First-principles data

Hf₂Ge (space group I4/mcm), Ru on the Hf site (Ru_Hf), 1 in 16; PET-OMat-S (machine-learned potential); substitution energy: 1.3 eV
Mg5RhAg (space group P4/mmm), Pd substituting for Rh, 1 in 4; r2SCAN+rVV10; substitution energy: -0.3 eV
epsilon-indium(III) sulfide, Fe on the In site (Fe_In), 1 in 16; DFT (PBEsol) (remark: doubtful: two programs disagree under PBEsol); substitution energy: 1.5 eV
HfLaNO₂ (space group I2₁2₁2₁), P on the N site (P_N), 1 in 6; hybrid DFT (HSE06); substitution energy: 2.4 eV
La3InO6 (space group Cmc21), P substituting for O (site 4 of 4), 1 in 24; DFT (r2SCAN); substitution energy: 5.6 eV
Sn4GeS4Se6 (space group P3m1), Si substituting for Sn (site 2 of 4), 1 in 12; SevenNet-l3i5+D3(BJ) (machine-learned potential); substitution energy: 0.1 eV
palmierite-type strontium orthovanadate, Ti on the Sr site (Ti_Sr) (10-fold site), 1 in 6; DFT (PBEsol); substitution energy: 3.9 eV
ZnNiPd₂ (space group P4/mmm), Cd on the Zn site (Cd_Zn), 1 in 8; rMS-RPBEl (remark: doubtful: it includes the strain energy of another functional's geometry); substitution energy: 0.6 eV
AuMg₃ (space group P31m), Ni on the Au site (Ni_Au), 1 in 18; PET-OMat-S (machine-learned potential); substitution energy: 1.2 eV
Zn4STe3 (space group Amm2), Sb substituting for Te (site 1 of 2), 1 in 12; hybrid DFT (HSE06) (remark: doubtful: it includes the strain energy of another functional's geometry); substitution energy: 1.9 eV
chalcopyrite ZnGeAs2 (space group I-42d), W substituting for Zn, 1 in 8; MACE-MPA-0 (machine-learned potential); substitution energy: 2.7 eV
pyrite-type tin dioxide, Na on the Sn site (Na_Sn), 1 in 8; DFT (PBEsol); substitution energy: 6.4 eV
mitrofanovite Pt₃Te₄, Nb on the Pt site (Nb_Pt) (next to 6 Te), 1 in 12; DFT (r2SCAN); substitution energy: 1.0 eV
germanium disulfide (space group P4₂/nmc), Br on the S site (Br_S), 1 in 16; PET-OMAD-S+D3(BJ) (machine-learned potential); substitution energy: 0.5 eV
Ga₃Zn₂Ca (space group P6/mmm), Al on the Zn site (Al_Zn), 1 in 12; r2SCAN+SOC; substitution energy: 0.3 eV
WV₃ (space group P4/mmm), Mo on the W site (Mo_W), 1 in 8; hybrid DFT (HSE06); substitution energy: -0.1 eV
Hf4GaGeC2 (space group P-6m2), Zr substituting for Hf (site 2 of 2), 1 in 16; PET-MAD-S 1.6 (machine-learned potential); substitution energy: 0.0 eV
Sn₂Zn₂Sr₃ (space group C2/m), Y on the Sr site (Y_Sr) (12-fold site), 1 in 15; r2SCAN+rVV10; substitution energy: 0.1 eV
PdBaSi₃ (space group I4mm), Bi on the Si site (Bi_Si) (5-fold site), 1 in 15; DFT (r2SCAN); substitution energy: 0.2 eV
Mo₂SeTe₃ (space group P1), I on the Se site (I_Se) (site 1 of 2), 1 in 4; rVV10; substitution energy: 1.0 eV
In₂FeTi₆ (space group P-62m), W on the Ti site (W_Ti) (13-fold site), 1 in 18; PET-OMAD-S (machine-learned potential); substitution energy: 1.0 eV
hexagonal zirconium monoxide, Rh on the Zr site (Rh_Zr) (6-fold site), 1 in 18; hybrid DFT (HSE06); substitution energy: 5.2 eV
tetragonal V₂MnO₄ (space group I4₁/amd), Ti on the vanadium site (Ti_V), 1 in 8; DFT (r2SCAN) (remark: not the ground state; doubtful: the reference from which the result counts may be unsound); substitution energy: -2.0 eV
AlGaIn₂As₄ (space group I-42m), Si on the Ga site (Si_Ga), 1 in 5; hybrid DFT (HSE06) (remark: doubtful: it includes the strain energy of another functional's geometry); substitution energy: 1.6 eV